DFT results

cubic CdO2 in Pa-3 by MACE-MPA-0 (machine-learned potential) → shear modulus (Hill average) 30.80 GPa, Young's modulus (Hill average) 84.46 GPa, elastic constant C11 153.9 GPa, elastic constant C12 86.72 GPa, elastic constant C44 29.08 GPa, Poisson's ratio (Hill average) 0.371
PdAuCuSn2 in No. 156, (11-20) surface plane, t_film = 6.6 Å by HSE06 (remark: doubtful) → density of states within about 0.2 eV of the Fermi level 0.406 states/eV per atom
V2SiN2S2 in No. 187, (11-20) surface plane, t_film = 4.5 Å by r²SCAN → surface energy 1.58 J/m2
HfAuN in No. 166, (10-11) surface plane, t_film = 12.1 Å by HSE06 (remark: doubtful: the cells may differ in a second way, such as a distortion that only some of them made, so their differences needn't come from the stated change) → ionization energy 4.79 eV
Ta5WMo4 in P4/mmm by SevenNet-l3i5 (machine-learned potential) → formation energy -0.22 eV/atom
Cr2Ta2C3 in No. 2 by PBEsol → density of states within about 0.4 eV of the Fermi level 0.496 states/eV per atom
Ba8RhPtAg2 in No. 10, neutral Ba-site vacancy (next to 2 Ag and 1 Rh), 24-atom cell, chemical potentials of the pure elements by r²SCAN+SOC (remark: doubtful: it includes the strain energy of another functional's geometry) → formation energy 1.78 eV
Ge5Si3 in No. 6, Si-site Mn (site 2 of 3), 1 out of 24 by r²SCAN → lattice constant a 6.511 Å, lattice constant b 3.929 Å, lattice constant c 6.793 Å, mean distance from the doped site to its 4 nearest neighbours 2.460 Å, change in volume per atom 0.341 %
Zr2Ni3CuGa2 in No. 156, (11-20) surface plane, t_film = 10.2 Å by HSE06 (remark: doubtful: it includes the strain energy of another functional's geometry) → surface energy 2.04 J/m2
Hf3C in No. 182 by LDA (remark: doubtful: it includes the strain energy of another functional's geometry) → formation energy -0.41 eV/atom
K5HBr4 in I4/mmm, (100) surface, 9.2 Å film by PBEsol → computed band gap 2.92 eV
GeSi3 in Pmm2, As substituting for Ge, 1 in 8 by HSE06 → computed widest gap near the Fermi level 0.608 eV, computed gap between filled and empty levels 0.000 eV
Lu3ScC2F4 in No. 8 by r²SCAN+SOC (remark: doubtful: it includes the strain energy of another functional's geometry) → formation energy -2.70 eV/atom
GeSi13 in No. 1, neutral Ge antisite on the Si site (site 7 of 7), in the germanium-rich limit, using a cell of 42 atoms by MACE-MPA-0 (machine-learned potential) → formation energy 0.05 eV
BiAlO3 in No. 99, Bi-site Sb, 1 out of 8 by HSE06 → lattice constant a 3.607 Å, lattice constant c 4.525 Å, mean distance from the doped site to its 4 nearest neighbours 2.136 Å, change in volume per atom -0.122 %
BaFeS2O8 in No. 147, neutral O-site vacancy (4-fold site), 36-atom host supercell by PBEsol (remark: doubtful: the cell isn't fully relaxed) → net spin moment of the cell 12 μB, largest spin moment on one atom 3.450 μB
Sc3AlAs4S16 in I-4 by PBEsol (remark: doubtful: the cell and its end members may not have kept one structure) → energy of mixing from ScAsS4 and AlAsS4 in the I-4 structure 7.285 meV/atom
W2MoVTe8 in No. 44, neutral native Te interstitial, 24-atom host supercell by HSE06 → net spin moment of the cell 2 μB, largest spin moment on one atom 1.928 μB
BaMg2 in No. 194, Ba-site Sr, 1 out of 12 by mBEEF (remark: doubtful: it includes the strain energy of another functional's geometry) → substitution energy 0.03 eV
C40 molybdenum disilicide, Si-site O, 1 out of 18 by r²SCAN → computed gap between filled and empty levels 0.000 eV
MnFe2Ni in No. 166, (11-20) surface plane, t_film = 3.6 Å by PET-OMat-S (machine-learned potential) → surface energy 2.50 J/m2
NbV2 in P63/mmc by r²SCAN → density of states within about 0.4 eV of the Fermi level 1.009 states/eV per atom
HfZr3Sb2As2 in No. 156, As-site Bi (next to 6 Zr), 1 out of 8 by PBEsol → density of states within about 0.4 eV of the Fermi level 0.334 states/eV per atom
ZrSn3Se8 in No. 2, Se-site Cl (site 1 of 4), 1 out of 16 by rVV10 → density of states within about 0.4 eV of the Fermi level 0.234 states/eV per atom
Sr3SSe2 in No. 164, (11-20) surface plane, t_film = 6.5 Å by r²SCAN → computed band gap 1.64 eV
Cs3Rb2CuSb2 in No. 166, (11-20) surface plane, t_film = 12.5 Å by HSE06 → mean distance to the nearest neighbour 3.222 Å, distance between the film's outermost nuclei 10.27 Å, shortest distance between two atoms 2.520 Å
MgZn7S7Se in No. 156, neutral Zn-site vacancy (site 2 of 7), 48-atom host supercell by MS0 (remark: doubtful: the moment doesn't fit the electron count, so bands are partly filled on this k-mesh) → net spin moment of the cell 0.988 μB, largest spin moment on one atom 0.210 μB
Li2TlCl3 in Immm, (010) surface, 5.1 Å film by r²SCAN → surface energy 0.12 J/m2
Ru3Sn2S2 in No. 166, neutral Sn antisite on the Ru site, 28-atom cell, chemical potentials of the pure elements by MACE-MPA-0 (machine-learned potential) → formation energy 1.44 eV
Mg2Sn2GeO8 in No. 5 by r²SCAN → formation energy -2.17 eV/atom
Y4ZnSe3 in Pm-3m, neutral Zn vacancy, 32-atom cell, from the pure elements by PBEsol (remark: doubtful: the k-mesh, or the interpolation on it, may be too coarse) → formation energy 1.05 eV
CaLaPdAu, slab model of the (110) surface, roughly 10 Å in thickness, outermost Au sites occupied by Ag by PBEsol → work function 2.79 eV